* the aqueous cleavage of the Y-O bond of YF2(H2O)-OY(OH)2(H2O) (a cluster model of Y2O3) by HF2⁻, 3 further explicit waters, etchant at 1 mol/L, a path on which the metal first binds the new group: PBE0-D3(BJ)/SMD//B3LYP-D4 (remark: this method missed its lab check; the change with temperature is unreliable; rough, as its top isn't a saddle; the metal has fewer neighbors than in many solids, so may react far more easily than its film; the metal may hold too few waters; ωB97M-V's barriers on metals are below measured ones; forms with a further bridge, which can be much lower, were left out) log10 k (Eyring, per bond, k in s⁻¹, 80 °C, 1 M etchant) 8.2
* the reaction COOH* → CO2* + H* on Mo(110) precovered with 10.7 O per nm², 1.12 nm² cell: harmonic transition-state theory on r²SCAN+rVV10//rev-vdW-DF2 (remark: the same calculation in rev-vdW-DF2 missed its lab check on clean surfaces' barriers; the layer rearranges into a lower form than its reference; the layer has a lower arrangement that the search missed; the barrier may be far too high, as the path may not begin at the reactant's lowest pose; the layer rearranges into a higher form than its reference, and a lower one may exist) log10 of the backward rate constant in site⁻¹ s⁻¹ at 300 °C and unit coverages 0.8
* gas-phase reaction AlH(CH3)I → AlI + CH4: CCSD(T)//PBE0-D3(BJ) (remark: not checked against measurements) 298 K enthalpy of reaction 57.2 kJ mol⁻¹
* the transition state for diffusion of B into the Pt(111) surface, 2.1 B atoms/nm², between its most stable site up to 2.15 Å deep and that 2.15 to 4.3 Å deep: rev-vdW-DF2 ν<sub>⊥</sub>(B) (lower of two modes perpendicular to the path, fixed host) 774 cm⁻¹, higher frequency of the two B modes orthogonal to the reaction coordinate in a rigid host 777 cm⁻¹
* tetragonal polymorph of Hf<sub>0.5</sub>Zr<sub>0.5</sub>O<sub>2</sub> (P42/nmc) with 12.5% of its cation sites taken by Sc and 12.5% by Ta, relaxed lattice parameters and positions (zero stress), one Hf<sub>12</sub>Zr<sub>12</sub>Sc<sub>4</sub>Ta<sub>4</sub>O<sub>64</sub> SQS, no configurational averaging: r²SCAN (remark: not checked against measurements; the tetragonal cell is distorted, and is tetragonal only on average) mean optical dielectric constant 4.88
* amorphous HfO<sub>2</sub> with 6.7 OH/nm², reaction butanal → butanal* (bound by its C and its O), in-plane cell area 1.19 nm², pressure of the gas 10 Pa: transition-state theory on ωB97M-V//r²SCAN+rVV10 (remark: r2SCAN+rVV10 missed its lab check on sticking probabilities; one patch of a glass that a learned potential made; with estimated vibrations) log10 of the surface reaction rate constant relative to the adsorbed state, k in s⁻¹, T = 250 °C 7.6
* WO<sub>3</sub> (amorphous, OH: 4.1 nm⁻², W native oxide model) vs SiO<sub>2</sub> (amorphous, OH: 4.1 nm⁻²), initial uptake of tricarbonyl(trimethylenemethane)ruthenium after the inhibitor butylphosphonic acid (100 Pa; a full layer wherever it stays), precursor gas at 10 Pa: transition-state theory on HSE06-D3(BJ)//r²SCAN+rVV10 (no better than guessing on published processes) (remark: r2SCAN+rVV10 missed its lab check on sticking probabilities; first steps on ideal surfaces, not a film's selectivity; one patch of a glass that a learned potential made; the limits are for a further step that takes 1 s or no time; the reference surface relaxed to a lower form; the slab has a lower form; this approach missed its lab check on selectivity; uptake on SiO2 may be too high; uptake on oxidised W is rough) log₁₀ of uptake rate on oxidized W over SiO<sub>2</sub> (lower limit, 150 °C) 14.3, log₁₀ of uptake rate on oxidized W over SiO<sub>2</sub> (lower limit, 250 °C) 9.2, log₁₀ of uptake rate on oxidized W over SiO<sub>2</sub> (lower limit, 350 °C) 5.8, upper limit of log10 of the uptake rate on oxidised W over that on SiO<sub>2</sub> at 150 °C 17.1, upper limit of log10 of the uptake rate on oxidised W over that on SiO<sub>2</sub> at 250 °C 14.0, upper limit of log10 of the uptake rate on oxidised W over that on SiO<sub>2</sub> at 350 °C 11.8
* BCl* + H* -> HCl* + B* step on the Ru(0001) slab: rev-vdW-DF2 (remark: this method missed its lab check; only an estimate, as no saddle converged) activation energy E<sub>a</sub> (reference: reactants adsorbed separately) 2.01 eV
* a 4-atom Pt cluster on monolayer h-BN, lowest form found, unreacted with the surface: GGA-PBEsol (remark: the same calculation in r2SCAN+rVV10 missed its lab check; a much lower form may have been missed) −E<sub>form</sub> per atom of the adsorbed cluster, relative to isolated adatoms (positive = stable) 1.69 eV, adatom detachment energy (one atom, final state an isolated adatom) 2.59 eV, energy per atom relative to the bulk metal 2.62 eV, splitting energy into 2-atom + 2-atom adsorbed clusters 4.22 eV
* splitting of SiHOH* into co-products OH* and SiH* on the (110) face of tungsten: RPBE//rev-vdW-DF2 (remark: not checked against measurements) ΔE<sub>r</sub> (each adsorbed species calculated separately) 0.05 eV
* Rh [Fm-3m], under [111] uniaxial tensile stress: RPBE σ<sub>true</sub> at 1% tensile strain 4.08 GPa, σ<sub>true</sub> at 2.5% tensile strain 9.67 GPa, σ<sub>true</sub> at 5% tensile strain 17.5 GPa, σ<sub>true</sub> at 7.5% tensile strain 23.5 GPa
* an extra Na atom in amorphous InGaZnO4, charge +1, Fermi level at mid-gap, mean over cells' lowest sites: HSE06 on r²SCAN geometries (remark: not checked against measurements; a learned potential made the glass) solution energy relative to a free Na atom -3.88 eV